Calculated properties

| compound | symmetry | system | functional | DP constant for holes [eV] |
|---|---|---|---|---|
| Ge2TeS2 | No. 9 | temperature: 600, bands: hse06, carriers: holes, doping: 19 | strained cells' levels (r2SCAN, without spin-orbit coupling) | 1.9 |
| TiNb3O6 | No. 148 | - | strained cells' levels (r2SCAN, without spin-orbit coupling) | 1.6 |
| CaCd2Se3 | No. 44 | - | strained cells' levels (r2SCAN, without spin-orbit coupling) | 1.7 |
| AgZn2InTe4 | I-42m | - | strained cells' levels (r2SCAN, without spin-orbit coupling) | 2.5 |
| K5AgI4 | No. 139 | - | strained cells' levels (r2SCAN, without spin-orbit coupling) | 0.9 |
| SrCa(O2)2 | No. 5 | - | strained cells' levels (r2SCAN, without spin-orbit coupling) | 1.5 |
| ZnAlSbTe | No. 160 | - | strained cells' levels (r2SCAN, without spin-orbit coupling) | 2.9 |
| AgZn2InS4 | I-4 | temperature: 900, bands: hse06, carriers: holes, doping: 19 | strained cells' levels (r2SCAN, without spin-orbit coupling) | 2.0 |
| Ca4PdO6 | R-3c | - | strained cells' levels (r2SCAN, without spin-orbit coupling) | 1.3 |
| Sr2CuGaO3S | No. 129 | - | strained cells' levels (r2SCAN, without spin-orbit coupling) | 3.0 |
| Ag2Ga2Se3S | No. 5 | - | strained cells' levels (r2SCAN, without spin-orbit coupling) | 2.1 |
| Sr5Bi2O2 | No. 123 | - | strained cells' levels (r2SCAN, without spin-orbit coupling) | 3.2 |
| LiSi2N3 | No. 36 | - | strained cells' levels (r2SCAN, without spin-orbit coupling) | 3.0 |
| BaSiP2 | No. 122 | temperature: 600, bands: hse06, carriers: holes, doping: 19 | strained cells' levels (r2SCAN, without spin-orbit coupling) | 2.2 |
| Ga2GeSe | No. 122 | - | strained cells' levels (r2SCAN, without spin-orbit coupling) | 1.5 |
| In2SbP | No. 122 | - | strained cells' levels (r2SCAN, without spin-orbit coupling) | 1.6 |
| Si2TeS2 | Cc | - | strained cells' levels (r2SCAN, without spin-orbit coupling) | 1.9 |
| LiNO3 | No. 167 | - | strained cells' levels (r2SCAN, without spin-orbit coupling) | 1.2 |
| Ca2PbSnTe4 | No. 166 | temperature: 900, bands: hse06, carriers: holes, doping: 19 | strained cells' levels (r2SCAN, without spin-orbit coupling) | 2.2 |
| Li2SnSe3 | No. 9 | - | strained cells' levels (r2SCAN, without spin-orbit coupling) | 1.7 |
| LaBiSe3 | No. 63 | - | strained cells' levels (r2SCAN, without spin-orbit coupling) | 1.4 |
| chalcopyrite MgSnSb2 | - | - | strained cells' levels (r2SCAN, without spin-orbit coupling) | 1.8 |
| ThNiSn | F-43m | - | strained cells' levels (r2SCAN, without spin-orbit coupling) | 1.0 |
| Cu4CdZnSn2S8 | P-42m | - | strained cells' levels (r2SCAN, without spin-orbit coupling) | 1.8 |
| Mg3HgO4 | No. 31 | - | strained cells' levels (r2SCAN, without spin-orbit coupling) | 3.5 |
| α-GeSe | Pnma | temperature: 600, bands: hse06, carriers: holes, doping: 19 | strained cells' levels (r2SCAN, without spin-orbit coupling) | 3.4 |
| CuMg2GaSe4 | No. 121 | - | strained cells' levels (r2SCAN, without spin-orbit coupling) | 0.8 |
| chalcopyrite ZnSnP2 | No. 122 | - | strained cells' levels (r2SCAN, without spin-orbit coupling) | 1.7 |
| Zn5TeSe4 | No. 119 | - | strained cells' levels (r2SCAN, without spin-orbit coupling) | 2.8 |
| LuAl3C3 | No. 194 | - | strained cells' levels (r2SCAN, without spin-orbit coupling) | 3.9 |
| Mg2SnSiP4 | I-4 | - | strained cells' levels (r2SCAN, without spin-orbit coupling) | 1.9 |
| Li2SiS3 | No. 36 | - | strained cells' levels (r2SCAN, without spin-orbit coupling) | 2.3 |